DFT results

intermetallic PtNiAl₃ (112̄0) in P3m1, trigonal (8.2 Å thin film) was studied in r2SCAN meta-GGA, where its mean density of states in a window of roughly ±0.2 eV centred on EF equals 0.342 states/eV per atom.
intermetallic BaZnIn₃ (100) in I4mm, tetragonal (9.4 Å thin film) was studied in GGA-PBEsol, where its mean density of states in a window of roughly ±0.2 eV centred on EF equals 0.639 states/eV per atom.
intermetallic Pt₅NiCu₄ (110) in P4/mmm, tetragonal (5.8 Å thin film) was studied in r2SCAN meta-GGA (remark: doubtful), where its mean density of states in a window of roughly ±0.2 eV centred on EF equals 0.864 states/eV per atom.
intermetallic Mo₂Ru₃Ni (112̄0) in P3m1, trigonal (5.4 Å thin film) was studied in r²SCAN+rVV10, where its mean density of states in a window of roughly ±0.2 eV centred on EF equals 1.134 states/eV per atom.
Within r²SCAN+rVV10, the (001) surface of CrIr4 in I4/m (3.8 Å film) (remark: doubtful) is found to have a mean density of states in a window of roughly ±0.2 eV centred on EF of 1.270 states/eV per atom, a spin polarization P close to the Fermi level of 29.23 % and a max. atomic spin moment ms of 3.420 μB.
intermetallic CaMgGa₃ in I4̄m2, tetragonal was studied in r²SCAN+D4, where its mean density of states in a window of roughly ±0.2 eV centred on EF equals 0.217 states/eV per atom.
Within MS1, a (101̄0)-cut slab of intermetallic Ti₄Nb₃Pt₂ (~8 Å thick, indexed on the ordered crystal's axes, outermost Pt replaced by Au) is found to have a mean density of states in a window of roughly ±0.2 eV centred on EF of 1.061 states/eV per atom.
Within HSE06 hybrid DFT, LaPtBN (100) in P4/nmm, tetragonal (9.5 Å thin film) (remark: doubtful) is found to have a mean density of states in a window of roughly ±0.2 eV centred on EF of 0.331 states/eV per atom.
intermetallic Ba₂SrGa (110) in P4/mmm, tetragonal (14.5 Å thin film) was studied in HSE06 hybrid DFT, where its mean density of states in a window of roughly ±0.2 eV centred on EF equals 0.657 states/eV per atom.
Within rev-vdW-DF2, Sr₂BiF₂ (strontium bismuth fluoride) in I4/mmm, tetragonal is found to have a mean density of states in a window of roughly ±0.2 eV centred on EF of 0.150 states/eV per atom.
Within HSE06 hybrid DFT, a (110)-cut slab of intermetallic MgY₂Au (ca. 8 Å thick, outermost gold exchanged for copper) (remark: doubtful) is found to have a mean density of states in a window of roughly ±0.2 eV centred on EF of 0.710 states/eV per atom.
Within DFT-LDA, HfNiSi₃ (hafnium nickel silicide) in Cmmm, orthorhombic is found to have a mean density of states in a window of roughly ±0.2 eV centred on EF of 0.203 states/eV per atom.
Within r2SCAN meta-GGA, CrNbCN (112̄0) in R3m, rhombohedral (9.2 Å thin film) is found to have a mean density of states in a window of roughly ±0.2 eV centred on EF of 0.265 states/eV per atom, a spin polarization P close to the Fermi level of -8.50 % and a max. atomic spin moment ms of 2.722 μB.
A (001) film of ScIrAl2 (about 14 Å thick (on the ordered crystal's own axes)) was studied in HSE06 hybrid DFT, where its mean density of states in a window of roughly ±0.2 eV centred on EF equals 0.418 states/eV per atom.
Within GGA-PBEsol, a (001)-oriented surface of ZnVO₃ (zinc vanadium oxide) in Pnma, orthorhombic (10.1 Å thin film) is found to have a mean density of states in a window of roughly ±0.2 eV centred on EF of 0.335 states/eV per atom, a spin polarization P close to the Fermi level of 99.17 % and a max. atomic spin moment ms of 1.143 μB.
Within v2-sregTM, a (101)-cut slab of intermetallic CaCu₄Zn₄ (~11 Å thick, indexed on the ordered crystal's axes, outermost Cu replaced by Au) is found to have a mean density of states in a window of roughly ±0.2 eV centred on EF of 0.433 states/eV per atom.